r²SCAN on HSE06 geometries predicts that a Pd-on-Ti substitution (Pd_Ti) in rutile (titanium dioxide) (charge -2, spin 1, about D2h symmetry, nucleus: Ti with 6 O at 1.86 to 2.00 Å, 3.57 Å from the atom with the most spin, mean of 4 alike) (remark: not checked against measurements) has a CQ(⁴⁷Ti) of -27.9 MHz.